DFT results

rev-vdW-DF2 predicts that the EtCp-covered Rh(111) surface (1.9 ligands/nm²) with one H adatom added (1.57 nm² cell) (remark: this method missed its lab check on clean surfaces) has a reaction energy of formation from gaseous H$_{2}$ of -0.49 eV.